Calculated properties

DFT-r2SCAN gives orthorhombic Hf3GaC (Cmcm, orthorhombic) a bulk elastic modulus of 157 GPa.

DFT-PBEsol gives cubic ScZrTcRu (F-43m, cubic) a bulk elastic modulus of 173 GPa.

DFT-r2SCAN gives orthorhombic TiTcB2 (Pnma, orthorhombic) a bulk elastic modulus of 256 GPa.

r2SCAN+rVV10 gives orthorhombic CaZnS2 (Pmn21, orthorhombic) a bulk elastic modulus of 58 GPa.

DFT-r2SCAN gives tetragonal MgHgCd2Se4 (I-42m, tetragonal) a bulk elastic modulus of 50 GPa.

DFT-r2SCAN gives tetragonal Lu2WO6 (P42/mnm, tetragonal) a bulk elastic modulus of 188 GPa.

DFT-r2SCAN gives monoclinic Hf2Cr2C3 (C2/m, monoclinic) (no spin) a bulk elastic modulus of 228 GPa.

r2SCAN+rVV10 gives monoclinic AuAsS (P21/m, monoclinic) a bulk elastic modulus of 40 GPa.

DFT-r2SCAN gives monoclinic Cr5Se8 (C2/m, monoclinic) a bulk elastic modulus of 58 GPa.

DFT-r2SCAN predicts that orthorhombic La2CuAg (Amm2, orthorhombic) has a bulk elastic modulus of 50 GPa.

DFT-r2SCAN predicts that Mg2RhAg (P4/mmm) has a bulk elastic modulus of 91 GPa.

DFT-PBEsol gives orthorhombic Sr2SnBi2 (Immm, orthorhombic) a bulk elastic modulus of 39 GPa.

DFT-r2SCAN gives orthorhombic NiMnO2(OH) (Cmc21, orthorhombic) a bulk elastic modulus of 149 GPa.

DFT-r2SCAN gives rhombohedral Bi3AsSe3 (R3m, rhombohedral) a bulk elastic modulus of 30 GPa.

r2SCAN+rVV10 predicts that triclinic RuMo2Se4 (P1, triclinic) has a bulk elastic modulus of 53 GPa.

r2SCAN+rVV10 predicts that ZrTiTe4 (P2/m) has a bulk elastic modulus of 29 GPa.

DFT-r2SCAN gives tetragonal Hg2SnGeP4 (I-4, tetragonal) a bulk elastic modulus of 70 GPa.

DFT-r2SCAN predicts that monoclinic Sc5AsTe5 (C2/m, monoclinic) has a bulk elastic modulus of 59 GPa.

DFT (LDA) gives orthorhombic Sr2CaRh (Cmcm, orthorhombic) a bulk elastic modulus of 25 GPa.

r2SCAN+rVV10 predicts that trigonal Rb2Tl4O7 (P-31m, trigonal) has a bulk elastic modulus of 79 GPa.

DFT-r2SCAN predicts that orthorhombic Tm3Cu4Ge4 (Immm, orthorhombic) has a bulk elastic modulus of 113 GPa.

r2SCAN+rVV10 gives rhombohedral Sc2SbS (R-3m, rhombohedral) a bulk elastic modulus of 86 GPa.

DFT-r2SCAN predicts that Pb2OF2 (P42/nmc) has a bulk elastic modulus of 33 GPa.

r2SCAN+rVV10 predicts that Ba3Hf2O7 (I4/mmm) has a bulk elastic modulus of 140 GPa.